First-principles data

- V13Pd3 [Amm2], neutral V vacancy (site 2 of 7), 32-atom cell, V-rich: GGA-PBEsol formation enthalpy 2.3 eV
- filled skutterudite ThRu₄P₁₂, neutral ruthenium vacancy defect (v(Ru)), supercell size: 34 atoms, reference: pure elements: GAM (remark: doubtful: it includes the strain energy of another functional's geometry) formation enthalpy 5.1 eV
- Ca₂Au₂AsSb [P3m1], neutral antimony vacancy defect (v(Sb)), supercell size: 24 atoms, reference: pure elements: OFR2 (remark: doubtful: it includes the strain energy of another functional's geometry) formation enthalpy 1.2 eV
- LaAl₄ [I4/mmm], neutral aluminum vacancy defect (v(Al)) (5-fold site), La-rich case, periodic cell with 25 atoms: LDA (remark: doubtful: it includes the strain energy of another functional's geometry) formation enthalpy 0.1 eV